PtPdGeSi (space group P2₁/m), (010) surface plane, thickness t = 5.4 Å | PBE | work function 4.58 eV
TiVO₄ (space group Cmmm), (100) surface plane, thickness t = 9.7 Å | PBEsol | work function 5.93 eV